Simulation summary

Formula	Symmetry	observed	Functional	Remark	Net magnetic moment [μB per atom]
C15 Au2Bi	-	-	r2SCAN+D4	-	0.0
tetragonal GaGe2Sb	No. 122	-	r2SCAN+rVV10	-	0.0
orthorhombic RhSi	No. 62	-	r2SCAN	-	0.0
trigonal Sr3MgTa2O9	No. 164	-	r2SCAN	-	0.0
Au3AsTe4	Pmn21	-	r2SCAN+rVV10	-	0.0
monoclinic CsAgP2O6	No. 14	-	HSE06	-	0.0
CrVO4-type VPO4	Cmcm	-	r2SCAN+U	-	0.0
B2 FeSi	-	FeSi (phase not stated): saturation moment per atom = 0.1 μB (5 K, disordered alloy, per Fe atom, magnetisation measurements)	r2SCAN	-	0.0
trigonal Mn2Co3Si	No. 164	-	r2SCAN	-	1.5
rhombohedral AlGeTe	No. 166	-	r2SCAN	-	0.0
monoclinic Mo9O26	No. 13	-	r2SCAN+U	the magnetic order is undecided	0.0
orthorhombic Li6RhIn	No. 38	-	r2SCAN	-	0.0
orthorhombic ZrBe	No. 63	-	r2SCAN	the magnetic order is undecided	0.3
hexagonal LiNiSn	No. 194	-	r2SCAN	-	0.0
monoclinic Y4Ga2O9	No. 14	-	r2SCAN	-	0.0
tetragonal Ba3Nb2O7	No. 139	-	r2SCAN	-	0.0
monoclinic Ca2Fe7O11	No. 12	-	HSE06	-	0.0
hexagonal CoRu3	No. 187	-	r2SCAN	-	0.4
monoclinic CaV3O6	No. 14	-	r2SCAN+U	-	0.5
orthorhombic Ag2SiO3	No. 19	-	r2SCAN+rVV10	-	0.0
hexagonal V2GeN	No. 194	-	r2SCAN	-	0.0
NiGeO2	P21/c	-	r2SCAN+U	-	0.0
monoclinic SiPN3	No. 9	-	r2SCAN+rVV10	-	0.0
monoclinic Tl3PmS3	No. 11	-	r2SCAN+rVV10	4f moments left out	0.0